Pd4TeSeS6 [P1] / PBEsol / average bond length from Te to its 3 closest atoms 2.514 Å
ordered InTe0.25Se0.625S0.125 [Pm], isolated sheet, 1 layer / PBE+D3(BJ) / E_f -0.4 eV atom⁻¹
ZrPtSi2 (1 0 0) [Pmn2_1], 8.1 Å film / rev-vdW-DF2 / computed energy band gap 0.0 eV
In2Ga3As5 [C2], (100) surface, 9.2 Å film / PBE (remark: doubtful: it includes the strain energy of another functional's geometry) / γ_surf 0.6 J/m^2
MgHfN2 (1 1 0) [I-42d], 3.4 Å film / HSE06@PBE / computed energy band gap 2.4 eV
diamond cubic Si [Fd-3m], neutral Si interstitial, 32-atom cell / PBEsol / computed width of the largest electronic gap close to EF 0.420 eV / computed occupied-unoccupied gap 0.000 eV [observed: undoped Si (diamond structure, Fd-3m): band gap = 1.1 eV (0 K)]
InPdAu3Sn3 [Pm] / LDA / density of electronic states g(E) within roughly 0.4 eV on either side of the Fermi level 0.379 states/eV per atom
RuCoNi (0 1 0) [P2_1/m], 6.4 Å film / PET-OMat-S (machine-learned potential) / γ_surf 2.5 J/m^2